First-principles data

- OZn (P3m1, #156): r²SCAN + spin-orbit coupling (remark: The undoped crystal's own electrons and holes change the coefficient by 10 μV/K or more up to 10¹⁸ per cm³ at 900 K, and the second set's often at heavier doping and lower temperature too. Those values hang on the gap, and on giving electrons and holes the same relaxation time. r2SCAN usually makes a gap too narrow. HSE06 gives these bands a gap of 2.44 eV) 600 K thermoelectric power (TEP) without doping -793 μV K⁻¹